thiophene adsorbed on amorphous SiO2 with 4.1 Si-CH3 per nm², coverage 0.69 × 10¹⁴ cm⁻², molecular state; HSE06-D3//r²SCAN+rVV10 (remark: not checked against measurements; one small patch, and a learned potential made the glass); adsorption energy (negative if bound) -0.71 eV
CoCp(CO)2 adsorbed on hydroxylated α-Al2O3(0001), with 15.3 bridging OH per nm², coverage 0.73 per nm², intact; r²SCAN+rVV10 (remark: not checked against measurements); adsorption energy (negative if bound) -0.83 eV